Simulation summary

* monoclinic HfO2 (P21/c), Sr on Hf's site, charge -1, spin 1/2, about C1 symmetry, nucleus: Hf with 7 O at 2.04 to 2.21 Å, 3.09 Å from the atom with the most spin: r2SCAN on HSE06 geometries (remark: this charge is never the stable one; the isotropic part lacks core polarization) isotropic ¹⁷⁷Hf hyperfine coupling a -7.23 MHz, axial ¹⁷⁷Hf hyperfine coupling b (A∥ = a + 2b) -0.33 MHz
* complex of one oxygen vacancy and 2 hydrogen atoms near the interface of SiO2 on the polar surfaces of GaN, 1.4 Å inside the a-SiO2 layer, measured from interface 2 with the N-face (000-1) of GaN: DFT-HSE06 (remark: one site in one model; a metastable level; includes a wider rearrangement of the stack; this method missed its lab check) transition level above valence band of GaN (+2/+1) 2.91 eV
* β-silicon nitride, Ge at the Si position neighboring Ge at the Si position (GeSi–GeSi), overall spin moment 0 μB when the defect charge is 0, 1 μB when it is -1: HISS (remark: one charge is never the lowest (negative U); the pair isn't bound at some charges; such values missed their lab check) vertical photoionization energy (electron release from charge -1) 2.19 eV, vertical emission energy if radiative (hole capture at charge -1) 4.43 eV
* amorphous 2:1:1 indium-gallium-zinc oxide, Zn atom (bonded to 4 O; 3.56 Å from the defect) at an O vacancy holding one H (charge +1; as H on metal; the missing O was bonded to 1 In and 2 Ga; nearest metals Ga at 1.7 Å, Ga at 2.2 Å, In at 2.3 Å, In at 3.0 Å and Zn at 3.4 Å): LAK on r2SCAN geometries (remark: such values missed their lab check; a learned potential made the glass) quadrupole coupling C_Q of ⁶⁷Zn -29.2 MHz